Simulation summary

crystal, symmetry, case, theory, remark, energy of the pair relative to the two isolated defects [eV]
tetragonal AlPd11Sn4, P4/mmm, middle dopant–dopant configuration, SG4, doubtful: it includes the strain energy of another functional's geometry, 1.100
triclinic MoPt7N16, P-1, large pair separation, BEEF-vdW, doubtful: it includes the strain energy of another functional's geometry, 0.045
monoclinic Ta8Nb2C7S, C2/m, middle dopant–dopant configuration, PET-OMat-S (machine-learned potential), -, 0.029
monoclinic Cs6Na2Pb7Sb, Cm, middle dopant–dopant configuration, vdW-DF3-opt1, doubtful: it includes the strain energy of another functional's geometry, 0.241
triclinic Zn4AuP7, P1, near configuration, DFT (PBEsol), doubtful: the reference from which the result counts may be unsound, -0.778
triclinic Ba3AlSb2SO8, P-1, near configuration, HSEsol, doubtful: it includes the strain energy of another functional's geometry, -0.648
monoclinic Zr4IrPt7Ag4, C2/m, near configuration, MS-B86bl, doubtful: it includes the strain energy of another functional's geometry, 0.028
tetragonal Ta2AlRh5, P4/mmm, large pair separation, MS-B86bl, doubtful: it includes the strain energy of another functional's geometry, 0.784
trigonal Al21Si2P10As9, P3, large pair separation, PET-MAD-S 1.6 (machine-learned potential), -, 0.082
Hf3Zr13W2P18, C2, close pair, DFT (r2SCAN), doubtful, -0.152
orthorhombic Sc8Se7N, Fmmm, near configuration, hybrid DFT (HSE06), doubtful: it includes the strain energy of another functional's geometry, 0.015
triclinic Pt4Ag2Se7S, P1, middle dopant–dopant configuration, hybrid DFT (HSE06), doubtful: it includes the strain energy of another functional's geometry, 0.010
In6GaSnP6, R3, far pair, PET-OMAD-S (machine-learned potential), -, -0.176
Ca5H5BrCl9, P1, close pair, HISS+SOC, doubtful: it includes the strain energy of another functional's geometry, -0.002
triclinic Cu4Zn2Si2TeSe7, P1, large pair separation, r²SCAN+rVV10+SOC, doubtful: it includes the strain energy of another functional's geometry, -0.035
orthorhombic Ti4MoRh11, Amm2, near configuration, MS0, doubtful: it includes the strain energy of another functional's geometry, 0.106